SnGeBi₂Te₅ (space group No. 160), -0.5% biaxial strain in the (0001) plane | rev-vdW-DF2 | strain component in the direction normal to (0001): 0.468 %
AlIn3Sb4 (space group P-43m) | RPBE (remark: doubtful: it includes the strain energy of another functional's geometry) | E_f: -0.2 eV/atom
FePdNiPt (space group P4/mmm), +2.4% biaxial strain in the (001) plane | r²SCAN | computed band gap: 0.0 eV
PbC₃ (space group No. 115) | TPSS | computed band gap: 0.0 eV